Q: What does r2SCAN+rVV10 give for La6CuSe5 (#12)?
A: The width of the energy range where the principal components of Re ε differ in sign is 0.00 eV and the mean ε2 over 800–2500 nm (interband only, no Drude term) is 31.